Simulation summary

Ni and P on each other's sites in orthorhombic Ni3P (trinickel phosphide) [Pnma, orthorhombic] (charge: 0) was studied in r²SCAN (remark: ends as another defect, in which an exchanged atom lies far from the site that it was given), where its energy to exchange two nearby atoms equals 3.08 eV. Ba and Cu on each other's sites in orthorhombic BaCCuF2O3 [Pbcm, orthorhombic] (charge: 0) was studied in r²SCAN (remark: ends as another defect, in which an exchanged atom lies far from the site that it was given), where its energy to exchange two nearby atoms equals 4.06 eV. Within r²SCAN, Pd and V on each other's sites in cubic Pd3V [Pm-3m, cubic] (charge: 0) is found to have an energy to exchange two nearby atoms of 0.28 eV. Within r²SCAN, Al and Pb on each other's sites in tetragonal AlPb2Zr5 [I4/mcm, tetragonal] (charge: 0) is found to have an energy to exchange two nearby atoms of 0.61 eV.